Simulation summary

Calculations on the point defect Ni_Si in beta-SiC (polytype: 3C, defect charge: -1, total spin: 3/2, approx. defect point group: Td) with DFT-HSE06 yield an integrated spin density summed over all C sites of 1.09 electrons, an integrated spin density summed over all Ni sites of 1.72 electrons and an integrated spin density summed over all Si sites of 0.19 electrons.